Computed values

At the r2SCAN+rVV10 level, BiCl6Ir (space group C2, monoclinic) shows a mean Bader basin volume (Bi) of 20.6 Å³, a mean Bader basin volume (Ir) of 14.9 Å³ and a mean Bader basin volume (Cl) of 29.3 Å³.
At the r2SCAN+rVV10 level, aluminum monoselenide (space group R-3m, rhombohedral) shows an energy above hull of 17 meV/atom, a cohesive energy of 4.04 eV/atom and a density of 3.51 g/cm³.
At the r2SCAN level, Au2Si2Th (space group I4/mmm, tetragonal) shows an electrons per atom (filled shells, Th 6d) of 2.8, a band centre from the Fermi level (filled shells, Th 6d) of -3.54 eV, an electrons per atom (filled shells, Th 5f) of 0.6, a band centre from the Fermi level (filled shells, Th 5f) of -2.03 eV, an electrons per atom (filled shells, Au 5d) of 9.5 and a band centre from the Fermi level (filled shells, Au 5d) of -6.03 eV.
According to r2SCAN+rVV10, BaCu2GeSe4 (space group I222, orthorhombic) has an electron mass (along c) of 0.30 m_e, an electron mass (along a) of 0.37 m_e and an electron mass (along b) of 0.53 m_e.
At the r2SCAN level, CoIr6V (space group P4/mmm, tetragonal) shows a volume of 13.7 Å³ per atom.
According to r2SCAN, DyZnGa (space group P63/mmc) (remark: 4f levels left out) has a calculated band gap of 0.00 eV.
According to r2SCAN+rVV10, Ce3PaRb4S8 (space group R-3m, rhombohedral) has an electrons per atom (filled shells, Rb 4p) of 6.0, a band centre from the Fermi level (filled shells, Rb 4p) of -12.73 eV, an electrons per atom (filled shells, Ce 5d) of 1.7, an electrons per atom (filled shells, Ce 4f) of 1.2, a band centre from the Fermi level (filled shells, Ce 4f) of -0.99 eV and an electrons per atom (filled shells, Pa 6d) of 2.3.
At the r2SCAN level, MgZr2Rh2 (space group Immm) shows a plasma frequency of 4.20 eV, a rms Fermi velocity of 4.29 ×10⁵ m/s, a resistivity times mean free path of 12.9 ×10⁻¹⁶ Ω m², a lowest plasma frequency of 3.66 eV, a highest plasma frequency of 4.57 eV and a resistivity times mean free path along best axis of 11.2 ×10⁻¹⁶ Ω m².
At the r2SCAN level, CuPt2Rh (space group P4/mmm, tetragonal) shows a magnetisation of 0.38 T and a spin polarisation at Fermi level of -8 %.
According to r2SCAN+U, ludwigite-type BFe2MgO5 has a shear modulus of 77.4 GPa, a Young's modulus of 202 GPa, a Poisson ratio of 0.31, a density of 4.28 g/cm³, a hydrostatic bulk modulus of 171 GPa and a universal anisotropy index of 0.76.
According to r2SCAN, Ba2O4Po (space group I4/mmm, tetragonal) has an energy above hull of 4 meV/atom, a cohesive energy of 4.71 eV/atom, a density of 6.92 g/cm³ and a formation energy with spin-orbit coupling of -2.103 eV/atom.
According to r2SCAN, the 193Ir Mössbauer spectrum of SrIrF6 (space group R-3) has an isomer shift against Ir metal (Ir) of -1.72 mm/s.
According to r2SCAN, OSeZr (space group P4/nmm, tetragonal) has an energy above hull of 58 meV/atom, a cohesive energy of 6.29 eV/atom and a density of 6.86 g/cm³.
At the r2SCAN level, AgKO8Re2 (space group C2/m, monoclinic) shows a distance to the next valence band of 0.39 eV.
According to r2SCAN+rVV10, ZnC2H6 (space group P21/c) has an elastic constant (C11) of 19.7 GPa, an elastic constant (C12) of 6.1 GPa, an elastic constant (C13) of 5.4 GPa, an elastic constant (C22) of 17.1 GPa, an elastic constant (C23) of 11.6 GPa and an elastic constant (C33) of 15.0 GPa.
According to r2SCAN, α-MoB2 (space group P6/mmm) has an elastic constant (C11) of 623 GPa, an elastic constant (C12) of 134 GPa, an elastic constant (C13) of 232 GPa, an elastic constant (C33) of 406 GPa and an elastic constant (C44) of 154 GPa.